## V2NiCu [P4/mmm], (110) facet, film 5.3 angstroms in thickness
DFT-PBEsol results
workfunction: 4.33 eV

## Zr3TiSi4O16 [C2]
DFT-PBEsol results
remark: doubtful: it relaxed to a cell whose proportions differ from the given one's by over 8%
average volume per atom: 9.5 Å³/atom

## YF3 [P-3c1], (0001) surface, 10.4 Å film
DFT-PBEsol results
ionization energy: 8.80 eV

## CuNiV2O7 [Cc]
PBEsol+DMFT results
maximum PM-phase persistent d-shell moment: 1.829 μB
instantaneous d-shell moment (maximum over sites): 1.882 μB

## MgZnSnO4 [Imma], neutral V(O) defect (next to 1 Mg, 2 Sn and 1 Zn), 28-atom simulation cell
DFT (r2SCAN) results
average outward breathing displacement of the defect's nearest neighbours: 0.011 Å
maximum host-atom displacement: 0.155 Å

## Mg3VRh4 [P4/mmm], (110) surface, 4.3 Å film
DFT-PBEsol results
net magnetic moment μ: 0.00 μB/atom

## Np2Ni2In [P4/mbm]
DFT (r2SCAN) results
remark: not the ground state
mean density of states in a window of roughly ±0.4 eV centred on EF: 1.218 states/eV per atom
spin polarisation near the Fermi level: 49.07 %
highest spin moment of any atom: 3.582 μB

## Sb4As2Se3 [C2/m]
SevenNet-l3i5 (machine-learned potential) results
remark: doubtful: it relaxed to a cell whose proportions differ from the given one's by over 8%
average volume per atom: 30.4 Å³/atom